DFT results

## TiTa4N5 (space group R-3m)
r²SCAN results
crystal density: 13.34 g/cc
formation energy ΔE_cp relative to the most competing phases: 27 meV atom⁻¹
atomization energy per atom: 7.49 eV per atom
Fermi-level density of states: 0.13 per eV per atom

## Ni5Zn3In2 (space group C2/m)
r²SCAN results
crystal density: 9.15 g/cc
formation energy ΔE_cp relative to the most competing phases: 78 meV atom⁻¹
atomization energy per atom: 3.41 eV per atom
Fermi-level density of states: 0.47 per eV per atom

## NiAu30ZnTl16As4P28 (space group Pm)
r²SCAN results
crystal density: 10.08 g/cc
formation energy ΔE_cp relative to the most competing phases: 29 meV atom⁻¹
atomization energy per atom: 3.27 eV per atom
Fermi-level density of states: 0.32 per eV per atom

## Hf8O15 (space group P1)
r²SCAN results
crystal density: 10.46 g/cc
formation energy ΔE_cp relative to the most competing phases: 60 meV atom⁻¹
atomization energy per atom: 7.73 eV per atom

## La4C9 (space group I-43d)
r²SCAN results
crystal density: 5.37 g/cc
formation energy ΔE_cp relative to the most competing phases: 49 meV atom⁻¹
atomization energy per atom: 6.74 eV per atom

## Ag3OsO6 (space group R-3)
r²SCAN results
crystal density: 7.76 g/cc
formation energy ΔE_cp relative to the most competing phases: 98 meV atom⁻¹
atomization energy per atom: 3.87 eV per atom
Fermi-level density of states: 0.41 per eV per atom

## V4W3MoO22 (space group P1)
r²SCAN+rVV10 results
crystal density: 5.25 g/cc
atomization energy per atom: 6.14 eV per atom

## Na2NiIrO6 (space group R3)
r²SCAN+U results
crystal density: 5.65 g/cc
formation energy ΔE_cp relative to the most competing phases: 48 meV atom⁻¹

## Ni6Zn3Al2Ge3 (space group Ia-3)
r²SCAN results
crystal density: 7.56 g/cc
formation energy ΔE_cp relative to the most competing phases: 21 meV atom⁻¹
atomization energy per atom: 4.00 eV per atom
Fermi-level density of states: 0.39 per eV per atom

## BaAc2ThGeS3 (space group P4/mmm)
r²SCAN results
crystal density: 7.00 g/cc
formation energy ΔE_cp relative to the most competing phases: 14 meV atom⁻¹
atomization energy per atom: 5.45 eV per atom
Fermi-level density of states: 0.37 per eV per atom

## SrRuSi (space group P213)
r²SCAN results
crystal density: 5.30 g/cc
formation energy ΔE_cp relative to the most competing phases: 274 meV atom⁻¹
atomization energy per atom: 4.63 eV per atom
Fermi-level density of states: 0.38 per eV per atom

## Cu3B5O9 (space group P212121)
r²SCAN results
crystal density: 4.16 g/cc
formation energy ΔE_cp relative to the most competing phases: 117 meV atom⁻¹
atomization energy per atom: 5.94 eV per atom

## CsSr3Nb8O16 (space group Pm)
r²SCAN results
crystal density: 5.90 g/cc
formation energy ΔE_cp relative to the most competing phases: 33 meV atom⁻¹
atomization energy per atom: 6.46 eV per atom
Fermi-level density of states: 0.11 per eV per atom

## CaPd2Ga2 (space group P4/nmm)
r²SCAN results
crystal density: 6.98 g/cc
formation energy ΔE_cp relative to the most competing phases: 12 meV atom⁻¹
atomization energy per atom: 3.95 eV per atom
Fermi-level density of states: 0.52 per eV per atom

## Ru2MnSb (space group Fm-3m)
r²SCAN results
crystal density: 10.51 g/cc
formation energy ΔE_cp relative to the most competing phases: -72 meV atom⁻¹
atomization energy per atom: 4.83 eV per atom
Fermi-level density of states: 0.41 per eV per atom

## Mg6Ge9N16 (space group P1)
r²SCAN results
crystal density: 4.58 g/cc
formation energy ΔE_cp relative to the most competing phases: 47 meV atom⁻¹
atomization energy per atom: 4.47 eV per atom

## TaCo6Be (space group Fm-3m)
r²SCAN results
crystal density: 9.99 g/cc
formation energy ΔE_cp relative to the most competing phases: 197 meV atom⁻¹
atomization energy per atom: 4.94 eV per atom
Fermi-level density of states: 0.79 per eV per atom

## Zr14N19 (space group Cmcm)
r²SCAN results
crystal density: 6.35 g/cc
formation energy ΔE_cp relative to the most competing phases: 72 meV atom⁻¹
atomization energy per atom: 6.89 eV per atom
Fermi-level density of states: 0.15 per eV per atom

## NaBa4B3N6 (space group Im-3m)
r²SCAN+rVV10 results
crystal density: 4.68 g/cc
formation energy ΔE_cp relative to the most competing phases: -44 meV atom⁻¹
atomization energy per atom: 5.35 eV per atom
experimental value: density = 4.61 g/cm³ (cubic, calculated from X-ray cell)

## RbAsS6 (space group Pc)
r²SCAN+rVV10 results
crystal density: 2.64 g/cc
formation energy ΔE_cp relative to the most competing phases: 45 meV atom⁻¹
atomization energy per atom: 3.15 eV per atom

## TaPt8Cu3 (space group C2/m)
r²SCAN results
crystal density: 18.37 g/cc
formation energy ΔE_cp relative to the most competing phases: 52 meV atom⁻¹
atomization energy per atom: 5.77 eV per atom
Fermi-level density of states: 0.46 per eV per atom

## CsIr4Ge3 (space group P4/mmm)
r²SCAN+rVV10 results
crystal density: 11.07 g/cc
formation energy ΔE_cp relative to the most competing phases: 125 meV atom⁻¹
atomization energy per atom: 5.58 eV per atom
Fermi-level density of states: 0.32 per eV per atom

## LiTlBaMgCrO4(PO4)2 (space group P-3)
r²SCAN+rVV10 results
crystal density: 4.80 g/cc
atomization energy per atom: 5.16 eV per atom

## SiSe2 (space group I-42d)
r²SCAN+rVV10 results
crystal density: 4.03 g/cc
formation energy ΔE_cp relative to the most competing phases: -500 meV atom⁻¹
atomization energy per atom: 3.91 eV per atom
experimental value: SiSe2 (Ibam): density = 3.65 g/cm³; SiSe2 (phase not stated): cohesive energy = 3.61 eV per atom (heats of formation)

## ZnSnClF3 (space group R3m)
r²SCAN+rVV10 results
crystal density: 3.49 g/cc
atomization energy per atom: 3.67 eV per atom

## Mg3SeS2 (space group Immm)
r²SCAN results
crystal density: 3.24 g/cc
formation energy ΔE_cp relative to the most competing phases: 16 meV atom⁻¹
atomization energy per atom: 3.85 eV per atom

## MgNi4Th6N11 (space group Immm)
r²SCAN+rVV10 results
crystal density: 10.28 g/cc
formation energy ΔE_cp relative to the most competing phases: 52 meV atom⁻¹
atomization energy per atom: 6.38 eV per atom
Fermi-level density of states: 0.17 per eV per atom

## B3AsO6 (space group P212121)
r²SCAN+rVV10 results
crystal density: 2.63 g/cc
formation energy ΔE_cp relative to the most competing phases: 56 meV atom⁻¹
atomization energy per atom: 6.11 eV per atom

## Sc3Se3S (space group I4132)
r²SCAN results
crystal density: 4.35 g/cc
formation energy ΔE_cp relative to the most competing phases: 28 meV atom⁻¹
atomization energy per atom: 5.23 eV per atom
Fermi-level density of states: 0.42 per eV per atom

## pyrochroite Mn(OH)2
r²SCAN+U+rVV10 results
crystal density: 3.38 g/cc
formation energy ΔE_cp relative to the most competing phases: -24 meV atom⁻¹
experimental value: density = 3258 kg/m³ (trigonal, 286 K)

## HfSi8N12 (space group P21/m)
r²SCAN results
crystal density: 4.11 g/cc
formation energy ΔE_cp relative to the most competing phases: 69 meV atom⁻¹
atomization energy per atom: 6.10 eV per atom

## AgIn5Se4S4 (space group F-43m)
r²SCAN+rVV10 results
crystal density: 5.47 g/cc
formation energy ΔE_cp relative to the most competing phases: 32 meV atom⁻¹
atomization energy per atom: 3.47 eV per atom
Fermi-level density of states: 0.06 per eV per atom